With DFT (r2SCAN), we obtain for Pd2Bi (I4/mmm) a magnetic moment of 0.00 μB/atom.
With r2SCAN+rVV10, we obtain for olivine-type Ca2GeS4 a mean atomic volume of 25.0 Å3/atom.
With hybrid DFT (HSE06), we obtain for barium titanium oxide (BaTi6O13) (P-1) a formation energy of -3.22 eV per atom.
With Boltzmann equation in r2SCAN+U, with As's mass set to 31, we obtain for BaMn2O(AsO4)2 (C2) (temperature: 300, mass of: As, mass: 31.0) (remark: without scattering by spins) an average lattice thermal conductivity at 300 K (BTE, r2SCAN+U) with the atomic mass of one element changed of 2.80 W/m-K, a largest eigenvalue of the κl tensor at 300 K (Peierls–Boltzmann equation, r2SCAN+U, mass of one species rescaled) of 3.88 W/m-K, a lowest directional κL at 300 K (r2SCAN+U, phonon BTE, one element's mass altered) of 1.97 W/m-K, a κL,max/κL,min at 300 K with the mass of one element modified (r²SCAN+U, BTE) of 1.97, an average isotopically pure lattice thermal conductivity at 300 K (BTE, r2SCAN+U, atomic mass of one element modified) of 2.80 W/m-K and an a-axis lattice thermal conductivity at 300 K (BTE, r2SCAN+U, atomic mass of one element modified) of 3.86 W/m-K.